[HSE06] CaCeV2O8 in #119: calculated bandgap energy = 3.4 eV
[r²SCAN+rVV10] InSiTe in #166: formation energy per atom = -0.2 eV/atom
[Boltzmann equation in PET-MAD, on a structure that the potential relaxed and DFT didn't] gallia in #12, temperature: 300: fractional contribution of the wave-like channel to κ_ph at T = 300 K from the BTE using a machine-learning potential (MLP) = 1.89 %, relative contribution of four-phonon processes to the scattering of heat-carrying modes at 300 K, from the Boltzmann transport equation with a machine-learned potential = 5.3 %, phonon mean free path at 50% cumulative lattice thermal conductivity at 300 K (BTE, machine-learning potential) = 51.8 nm, 300 K lattice thermal conductivity (LTC) along a from the Peierls–Boltzmann equation using a machine-learned potential = 11.12 W/m·K, MLIP-based phonon thermal conductivity in the b direction at 300 K from Boltzmann transport theory = 20.61 W/m·K, lattice thermal conductivity along [001] at 300 K obtained by solving the BTE with MLIP force constants = 15.56 W/m·K; vs experimental value: Ga2O3 (β, C2/m): thermal conductivity 21 W/(m K)
[r²SCAN] Sr3Ta6Si4O26 in #189: formation energy per atom = -3.2 eV/atom
[HSE06] Na3TeF in #221: calculated E_g^dir = 3.43 eV, calculated band gap including spin-orbit coupling = 3.09 eV, ρ = 3.48 g cm⁻³, energy relative to the most stable decomposition products = 8 meV/atom
[r²SCAN] ScMg2Ge2 in #164: compression modulus = 64 GPa
[revTPSS] MnAl3 in I4/mmm: volume = 14 Å³ per atom
[r²SCAN] PtBiSb in P213: volume = 24 Å³ per atom